{"formula": "MgFeRu", "sg": "Imma", "xc": "r2SCAN", "largest atomic moment [μB]": 2.95, "magnetisation [T]": 0.00, "size of the spin polarisation at Fermi level [%]": 0.00, "lead of parallel spins over the best other order [meV per magnetic atom]": -53}